Calculated properties

LC-ωPBE-D3(BJ)/SMD//B3LYP-D4 predicts that aqueous-phase scission of the silicon–nitrogen bond in Si(CH3)3-NHSiH3 (a molecular model for SiCN) by HF (3 further explicit waters, etchant at 1 mol/L, associative path) (remark: this method missed its lab check; ωB97M-V's Si-N barriers are far below those from measured etch rates) has an effective activation Gibbs energy at 25 °C (maximum rise above the lowest preceding minimum, reactants included) of 39.9 kJ/mol and a per-bond log10 TST rate (rate in s⁻¹) for 1 M etchant at T = 25 °C of 5.8. ωB97M-V/SMD//B3LYP-D4 gives aqueous Si-N bond scission in SiF3-NH2 (a cluster representing silicon nitride) by HF in the presence of H3O⁺ (3 further explicit waters, etchant at 1 mol/L, its parts already together, a second alternative to the lowest path found, associative path) (remark: this method missed its lab check; rough, as a constrained structure stands in for a saddle; ωB97M-V's Si-N barriers are far below those from measured etch rates) an effective activation Gibbs energy at 25 °C (maximum rise above the lowest preceding minimum, reactants included) of 73.0 kJ/mol. DLPNO-CCSD(T)/CBS//B3LYP-D4 plus ωB97M-V/SMD solvation gives the aqueous cleavage of the Si-N bond of SiF3-NHSiH3 (a cluster model of silicon nitride) by HF with H3O⁺ (3 further explicit waters, etchant at 1 mol/L, its parts already together, an alternative to the lowest path found, associative path) (remark: this method missed its lab check; rough, as a constrained structure stands in for a saddle; the vibrations don't confirm a saddle; a structure keeps a stray imaginary mode; ωB97M-V's Si-N barriers are far below those from measured etch rates) an effective activation Gibbs energy at 25 °C (maximum rise above the lowest preceding minimum, reactants included) of 56.3 kJ/mol. ωB97M-V/SMD//B3LYP-D4 predicts that Ge–Sn bond cleavage in GeH3-SnH3 (a cluster model of GeSn) by HF2⁻ in aqueous solution (3 further explicit waters, etchant at 1 mol/L, direct path with no adduct) (remark: this method missed its lab check) has an effective activation Gibbs energy at 25 °C (maximum rise above the lowest preceding minimum, reactants included) of 123.9 kJ/mol, a per-bond log10 TST rate (rate in s⁻¹) for 1 M etchant at T = 25 °C of -8.9 and a log_10 of the second-order transition-state theory rate constant per bond in M⁻¹ s⁻¹ (25 °C, dilute limit) of -8.9. r²SCAN-D4/SMD//B3LYP-D4 predicts that aqueous Ge–Si scission in a GeH2(SiH3)-SiH3 cluster used to model SiGe (H2O as the attacking species, F⁻ as the assisting anion) (3 further explicit waters, etchant at 1 mol/L, direct path with no adduct) (remark: this method missed its lab check; rough, as its top isn't a saddle; ωB97M-V's barriers for Ge and SiGe are far above those from measured etch rates) has an effective activation Gibbs energy at 25 °C (maximum rise above the lowest preceding minimum, reactants included) of 176.0 kJ/mol and a per-bond log10 TST rate (rate in s⁻¹) for 1 M etchant at T = 25 °C of -18.0. r²SCAN-D4/SMD//B3LYP-D4 predicts that the aqueous cleavage of the Si-N bond of Si(OH)3-NHSiH3 (a cluster model of silicon nitride) by water (helped by acetic acid) (3 further explicit waters, etchant at 1 mol/L, associative path) (remark: this method missed its lab check; ωB97M-V's Si-N barriers are far below those from measured etch rates) has an effective activation Gibbs energy at 25 °C (maximum rise above the lowest preceding minimum, reactants included) of 40.6 kJ/mol and a per-bond log10 TST rate (rate in s⁻¹) for 1 M etchant at T = 25 °C of 5.7. ωB97M-V/C-PCM//B3LYP-D4 gives the aqueous oxidation of the Si-H bond of Si(OSiH3)3-H (a cluster model of silicon's native oxide) by peracetic acid (3 further explicit waters, etchant at 1 mol/L, multistep oxidation) (remark: this method missed its lab check) an effective activation Gibbs energy at 25 °C (maximum rise above the lowest preceding minimum, reactants included) of 121.6 kJ/mol and a per-bond log10 TST rate (rate in s⁻¹) for 1 M etchant at T = 25 °C of -8.5. LC-ωPBE-D3(BJ)/SMD//B3LYP-D4 predicts that the aqueous cleavage of the W-O bond of WO2(OH)-OWO2OH (a cluster model of WO3) by HO2⁻ (keeping its O-O bond) (3 further explicit waters, etchant at 1 mol/L, a path on which the metal first binds the new group) (remark: this method missed its lab check; rough, as its top isn't a saddle; the metal has fewer neighbors than in many solids, so may react far more easily than its film; the metal may hold too few waters; ωB97M-V's barriers on metals are below measured ones; forms with a further bridge, which can be much lower, were left out) has an effective activation Gibbs energy at 25 °C (maximum rise above the lowest preceding minimum, reactants included) of 30.1 kJ/mol and a per-bond log10 TST rate (rate in s⁻¹) for 1 M etchant at T = 25 °C of 7.5. ωB97M-V/SMD//B3LYP-D4 predicts that aqueous-phase Si–C bond cleavage by H2O in Si(CH2SiH3)2(OH)-CH2SiH3 (SiC or SiCO cluster model) (3 further explicit waters, in pure water, direct path with no adduct) (remark: this method missed its lab check) has an effective activation Gibbs energy at 25 °C (maximum rise above the lowest preceding minimum, reactants included) of 183.3 kJ/mol and a decadic logarithm of the Eyring–Polanyi rate per bond in s⁻¹ at 25 °C in neat water of -19.3. r²SCAN-D4/SMD//B3LYP-D4 predicts that the silicon nitride wet-etch step in which aqueous HF with acetic acid breaks the Si-N bond of the model cluster Si(OH)3-NHSiH3 (3 further explicit waters, etchant at 1 mol/L, its parts already together, associative path) (remark: this method missed its lab check; ωB97M-V's Si-N barriers are far below those from measured etch rates) has an effective activation Gibbs energy at 25 °C (maximum rise above the lowest preceding minimum, reactants included) of 30.0 kJ/mol and a log10 of the Eyring rate constant per bond (s⁻¹) at 25 °C and 1 M preassociated etchant of 7.5. ωB97M-V/C-PCM//B3LYP-D4 gives the aqueous cleavage of the Hf-O bond of Hf(OH)3-OHf(OH)3 (a cluster model of HfO2) by F⁻ (no further explicit waters, etchant at 1 mol/L, an alternative to the lowest path found, a path on which the metal first binds the new group) (remark: this method missed its lab check; the metal has fewer neighbors than in many solids, so may react far more easily than its film; the metal may hold too few waters; with so few waters the separated reactants lie too high, so the etchant seems too reactive; ωB97M-V's barriers on metals are below measured ones; forms with a further bridge, which can be much lower, were left out) an effective activation Gibbs energy at 25 °C (maximum rise above the lowest preceding minimum, reactants included) of 135.0 kJ/mol. DLPNO-CCSD(T)/CBS//B3LYP-D4 plus ωB97M-V/SMD solvation predicts that the aqueous-phase reaction of F⁻ with SiH(SiH3)2-SiH3 (Si cluster model) that breaks the Si-Si bond (3 further explicit waters, etchant at 1 mol/L, an alternative to the lowest path found, direct path with no adduct) (remark: this method missed its lab check) has an effective activation Gibbs energy at 25 °C (maximum rise above the lowest preceding minimum, reactants included) of 129.5 kJ/mol. LC-ωPBE-D3(BJ)/SMD//B3LYP-D4 gives aqueous-phase scission of the silicon–oxygen bond in Si(OSiH3)3-OSiH3 (a molecular model for SiO2) by H3PO4 (3 further explicit waters, etchant at 1 mol/L, associative path) (remark: this method missed its lab check) an effective activation Gibbs energy at 25 °C (maximum rise above the lowest preceding minimum, reactants included) of 75.1 kJ/mol and a per-bond log10 TST rate (rate in s⁻¹) for 1 M etchant at T = 25 °C of -0.4. PBE0-D3(BJ)/SMD//B3LYP-D4 gives the aqueous cleavage of the Si-Si bond of Si(OH)3-SiH3 (a cluster model of silicon) by OH⁻ (no further explicit waters, etchant at 1 mol/L, associative path) (remark: this method missed its lab check; with so few waters the separated reactants lie too high, so the etchant seems too reactive) an effective activation Gibbs energy at 25 °C (maximum rise above the lowest preceding minimum, reactants included) of 59.1 kJ/mol and a per-bond log10 TST rate (rate in s⁻¹) for 1 M etchant at T = 25 °C of 2.4. ωB97M-V/C-PCM//B3LYP-D4 predicts that the aqueous cleavage of the Ge-O bond of Ge(OH)3-OGe(OH)3 (a cluster model of GeO2) by H2SO4 (3 further explicit waters, etchant at 1 mol/L, its parts already together, an alternative to the lowest path found, associative path) (remark: this method missed its lab check) has an effective activation Gibbs energy at 25 °C (maximum rise above the lowest preceding minimum, reactants included) of 30.7 kJ/mol. ωB97M-V/C-PCM//B3LYP-D4 gives SiO2 etching in water (cluster Si(OSiH3)F2-OSiH3, Si-O bond broken by 2 HF) (3 further explicit waters, etchant at 1 mol/L, its parts already together, associative path) (remark: this method missed its lab check) an effective activation Gibbs energy at 25 °C (maximum rise above the lowest preceding minimum, reactants included) of 59.0 kJ/mol and a log10 of the Eyring rate constant per bond (s⁻¹) at 25 °C and 1 M preassociated etchant of 2.5. ωB97M-V/SMD//B3LYP-D4 predicts that the aqueous cleavage of the Ti-N bond of Ti(NH2)3-NHTi(NH2)3 (a cluster model of a nitrogen-rich nitride of Ti) by water (3 further explicit waters, in pure water, hydrolysis) (remark: this method missed its lab check; the metal has fewer neighbors than in many solids, so may react far more easily than its film; the metal may hold too few waters; ωB97M-V's barriers on metals are below measured ones; forms with a further bridge, which can be much lower, were left out) has an effective activation Gibbs energy at 25 °C (maximum rise above the lowest preceding minimum, reactants included) of 32.8 kJ/mol and a decadic logarithm of the Eyring–Polanyi rate per bond in s⁻¹ at 25 °C in neat water of 7.0. LC-ωPBE-D3(BJ)/SMD//B3LYP-D4 predicts that Si–O bond cleavage in Si(OH)3-OGe(OH)3 (a cluster model of SiGe oxide) by HF and H3O⁺ in aqueous solution (3 further explicit waters, etchant at 1 mol/L, its parts already together, an alternative to the lowest path found, associative path) (remark: this method missed its lab check) has an effective activation Gibbs energy at 25 °C (maximum rise above the lowest preceding minimum, reactants included) of 65.7 kJ/mol. PBE0-D3(BJ)/SMD//B3LYP-D4 gives aqueous-phase scission of the silicon–nitrogen bond in Si(NH2)3-N(CH3)SiH3 (a molecular model for SiCN) by HF (3 further explicit waters, etchant at 1 mol/L, associative path) (remark: this method missed its lab check; probably overstates the barrier, as another protonated group would leave first; ωB97M-V's Si-N barriers are far below those from measured etch rates) an effective activation Gibbs energy at 25 °C (maximum rise above the lowest preceding minimum, reactants included) of 43.3 kJ/mol and a per-bond log10 TST rate (rate in s⁻¹) for 1 M etchant at T = 25 °C of 5.2. PBE0-D3(BJ)/SMD//B3LYP-D4 gives the aqueous cleavage of the Ge-Si bond of GeH3-SiH3 (a cluster model of SiGe) by HF2⁻ (3 further explicit waters, etchant at 1 mol/L, direct path with no adduct) (remark: this method missed its lab check; ωB97M-V's barriers for Ge and SiGe are far above those from measured etch rates) an effective activation Gibbs energy at 25 °C (maximum rise above the lowest preceding minimum, reactants included) of 164.2 kJ/mol and a per-bond log10 TST rate (rate in s⁻¹) for 1 M etchant at T = 25 °C of -16.0. ωB97M-V/C-PCM//B3LYP-D4 gives the aqueous cleavage of the Si-O bond of Si(CH3)-O at a corner of the cage Si4O6, whose other corners bear H (a cluster model of a low-k organosilicate) by water (helped by H3PO4) (3 further explicit waters, etchant at 1 mol/L, direct path with no adduct) (remark: this method missed its lab check) an effective activation Gibbs energy at 25 °C (maximum rise above the lowest preceding minimum, reactants included) of 78.4 kJ/mol and a per-bond log10 TST rate (rate in s⁻¹) for 1 M etchant at T = 25 °C of -0.9. PBE0-D3(BJ)/SMD//B3LYP-D4 predicts that the aqueous cleavage of the Si-H bond of Si(GeH3)(SiH3)(OH)-H (a cluster model of SiGe) by HF (3 further explicit waters, etchant at 1 mol/L, associative path) (remark: this method missed its lab check) has an effective activation Gibbs energy at 25 °C (maximum rise above the lowest preceding minimum, reactants included) of 61.7 kJ/mol and a per-bond log10 TST rate (rate in s⁻¹) for 1 M etchant at T = 25 °C of 2.0. r²SCAN-D4/SMD//B3LYP-D4 predicts that the reaction of Si(OH)2F-OH with H3PO4 in water that breaks the Si-O bond (3 further explicit waters, etchant at 1 mol/L, associative path) (remark: this method missed its lab check) has an effective activation Gibbs energy at 25 °C (maximum rise above the lowest preceding minimum, reactants included) of 37.5 kJ/mol and a per-bond log10 TST rate (rate in s⁻¹) for 1 M etchant at T = 25 °C of 6.2. LC-ωPBE-D3(BJ)/SMD//B3LYP-D4 predicts that the aqueous cleavage of the Si-As bond of Si(OH)3-AsH2 (a cluster model of arsenic-doped silicon) by water (3 further explicit waters, in pure water, associative path) (remark: this method missed its lab check) has an effective activation Gibbs energy at 25 °C (maximum rise above the lowest preceding minimum, reactants included) of 79.3 kJ/mol and a decadic logarithm of the Eyring–Polanyi rate per bond in s⁻¹ at 25 °C in neat water of -1.1.